{"compound": "HfGeO4", "space_group": "I41/a", "system": "neutral O interstitial, 24-atom cell", "method": "HSE06@PBE", "computed largest gap near EF [eV]": 5.868, "computed E_gap (HOMO-LUMO) [eV]": 5.868}